Computed values

* La2Cu4ZnSi3 (space group C222), Pb substituting for Si (4-fold site), 1 in 9: MACE-MPA-0 (machine-learned potential) substitutional energy 0.82 eV
* Ir2LaGeP (space group Cmme), Pb substitutional on Ge, 1-in-6 replacement: r2SCAN+rVV10+SOC (remark: doubtful: it includes the strain energy of another functional's geometry) substitutional energy 1.87 eV
* ordered BaGa0.5Al0.5 (space group R3m), Cu substitutional on Ga, 1-in-7 replacement: PBEsol substitutional energy 1.07 eV
* HP2-SiS2 (space group P21/c), Ir substituting for Si (site 1 of 3), 1 in 12: optB88-vdW (remark: doubtful: it includes the strain energy of another functional's geometry) substitutional energy 3.07 eV
* Ti2MgCaO6 (space group R3), Ga substitutional on Mg, 1-in-4 replacement: HSE06 substitutional energy 4.02 eV
* ordered NbW0.25Mo0.75 (space group P4/mmm), Ta substitutional on Mo (site 1 of 2), 1-in-12 replacement: HSE06 substitutional energy 0.32 eV
* VNbO5 (space group C2/m), Mo substitutional on Nb, 1-in-6 replacement: HSE06+D3(BJ) (remark: doubtful: it includes the strain energy of another functional's geometry) substitutional energy 2.99 eV
* Sn2Te2Se, Br substituting for Se in a sheet, 1 in 7: PET-MAD-S 1.6 (machine-learned potential) substitutional energy -0.52 eV
* Zn2SiO4 phase II, Be substitutional on Zn, 1-in-8 replacement: BEEF-vdW (remark: doubtful: it includes the strain energy of another functional's geometry) substitutional energy -1.99 eV
* Sc5Ge2Te2 (space group Cmce), Si substituting for Ge, 1 in 8: HSE06 substitutional energy 0.12 eV
* HfCo2Si2 (space group I4/mmm), Ca substitutional on Hf, 1-in-5 replacement: r²SCAN substitutional energy 0.97 eV
* VRbP2S7 (space group C2), Br substitutional on S (site 2 of 4), 1-in-28 replacement: HSE06 substitutional energy 0.54 eV
* In2NP (space group P3m1), S substitutional on P (site 1 of 2), 1-in-8 replacement: MACE-MPA-0 (machine-learned potential) substitutional energy -0.76 eV
* SnCu4Ag (space group F-43m), Sb substitutional on Sn, 1-in-4 replacement: vdW-DF-C09 (remark: doubtful: it includes the strain energy of another functional's geometry) substitutional energy 0.33 eV
* Fe6MnGe (space group P-6m2), Cr substitutional on Fe (site 2 of 2), 1-in-18 replacement: PET-OMat-S (machine-learned potential) substitutional energy 0.22 eV
* Co4B6O13 (space group I-43m), Bi substitutional on Co, 1-in-8 replacement: r2SCAN+rVV10 (remark: not the ground state; doubtful: the run may have ended in a false, metastable or unconverged electronic or spin state) substitutional energy 1.83 eV
* ordered InP0.625Sb0.375 (space group Pm), As substitutional on Sb (site 1 of 3), 1-in-6 replacement: OFR2 (remark: doubtful: it includes the strain energy of another functional's geometry) substitutional energy -0.51 eV
* GeSb2Te4 (space group R3m), Li substituting for Ge, 1 in 4: rVV10 substitutional energy -0.81 eV
* SnIn2CdO6 (space group R3), Pb substitutional on In (site 1 of 2), 1-in-6 replacement: r²SCAN substitutional energy 2.69 eV
* ZnSr4 (space group Pm-3m), Ga substitutional on Zn, 1-in-8 replacement: HSE06 substitutional energy -0.51 eV
* VCa3N3 (space group Cmcm), Cr substitutional on vanadium, 1-in-4 replacement: r²SCAN substitutional energy 1.22 eV
* TiBi2O5 (space group Cmc2_1), S substitutional on O (1-fold site), 1-in-20 replacement: LDA (remark: doubtful: it includes the strain energy of another functional's geometry) substitutional energy 3.04 eV
* InNbMg2 (space group P4/mmm), Zn substitutional on In, 1-in-8 replacement: r2SCAN+SOC (remark: doubtful: it includes the strain energy of another functional's geometry) substitutional energy 0.39 eV
* BiTaNa2O6 (space group R3), Hg substitutional on Na (site 2 of 2), 1-in-8 replacement: rSCAN (remark: doubtful: it includes the strain energy of another functional's geometry) substitutional energy 3.13 eV